DFT results

RbO3 (space group P21); r2SCAN meta-GGA; formation enthalpy: -0.6 eV atom⁻¹